Calculated properties

Calculations on a Si atom (bonded to 1 O at 1.64 Å and 3 Si at 2.40 to 2.58 Å; 1.3 Å from the defect's centre; 0.6 Å into the Si from the interface) at an O vacancy (charge 0; 0.3 Å into the Si from the interface) in a stack of (001)Si/SiO2 structure with HSE06 (remark: one small model of the interface) yield a ground-state IAO charge of Si of 0.57 e. Calculations on a Si atom (bonded to 4 C at 1.88 to 1.98 Å; 0.7 Å into the 4H-SiC from the interface at the Si face (0001) of 4H-SiC) in a stack of SiO2/4H-SiC (polar faces, model 4) with HSE06 (remark: one small model of the interface) yield a ground-state IAO charge of Si of 1.04 e.